Compound; Method; Result
cubic K₂O (110) on top of tetragonal BaTiO₃ (110), fit 3; r²SCAN+rVV10; "interface separation energy 0.760 J m-2; shortest film–substrate distance 2.40 Å; dipole-induced potential shift at the interface -1.15 eV"
rhombohedral InSe (0001) on top of hexagonal MoS₂ (0001); r²SCAN+rVV10; "interface separation energy 0.244 J m-2; shortest film–substrate distance 3.38 Å; dipole-induced potential shift at the interface 0.0323 eV"
rhombohedral Ba₃V₂O₈ (0001) covered by orthorhombic SrCO₃ (100), fit 2; r²SCAN+rVV10 with HSE06 band edges; "valence band discontinuity ΔE_v (positive if higher in SrCO₃) -0.440 eV; conduction band discontinuity ΔE_c (positive if higher in SrCO₃) 0.620 eV"
NaTa0.25Nb0.75O3/SrTiO3 on NaTa0.25Nb0.75O3(001); a dielectric-dependent hybrid+SOC; "valence band discontinuity ΔE_v (positive if higher in NaTa₀.₂₅Nb₀.₇₅O₃) -0.490 eV; computed energy gap of NaTa₀.₂₅Nb₀.₇₅O₃ 3.69 eV; computed energy gap of SrTiO₃ 3.48 eV"